{"compound": "Ti₅Si₃", "space_group": "P6₃/mcm", "system": "chlorine trapped by the titanium vacancy, most stable of the nonequivalent Ti vacancy sites, Cl neighboring 5 Ti", "method": "DFT (r2SCAN)", "remark": "not checked against measurements; includes the vacancy's move to another kind of site; a site further from the vacancy may bind it more", "binding energy of interstitial chlorine to the vacancy excluding ZPE (positive for attraction) [eV]": 0.03, "interstitial Cl–vacancy binding energy including zero-point energy (positive = attractive) [eV]": 0.03}
{"compound": "TaB₂", "space_group": "P6/mmm", "system": "chlorine trapped by the boron vacancy, chlorine with 1 B in its first coordination shell", "method": "RPBE on rescaled r²SCAN geometries", "remark": "not checked against measurements; the real crystal is probably full of vacancies, unlike this ideal one; the small cell strains the interstitial, raising its energy", "binding energy of interstitial chlorine to the vacancy excluding ZPE (positive for attraction) [eV]": 2.32, "trapping energy of interstitial chlorine at the vacancy (positive if trapping is favourable, including r2SCAN zero-point energy) [eV]": 2.36}
{"compound": "Nb₄N₃", "space_group": "I4/mmm", "system": "chlorine trapped by the niobium vacancy, energetically most favorable Nb site, Cl adjacent to 5 Nb and 8 N", "method": "DFT (r2SCAN)", "remark": "not checked against measurements", "binding energy of interstitial chlorine to the vacancy excluding ZPE (positive for attraction) [eV]": 2.77, "interstitial Cl–vacancy binding energy including zero-point energy (positive = attractive) [eV]": 2.78}
{"compound": "NbB₂", "space_group": "P6/mmm", "system": "chlorine trapped by the niobium vacancy, Cl adjacent to 10 B and 2 Nb", "method": "DFT (r2SCAN)", "remark": "not checked against measurements; the real crystal is probably full of vacancies, unlike this ideal one; the small cell strains the interstitial, raising its energy", "binding energy of interstitial chlorine to the vacancy excluding ZPE (positive for attraction) [eV]": 5.04, "interstitial Cl–vacancy binding energy including zero-point energy (positive = attractive) [eV]": 5.07}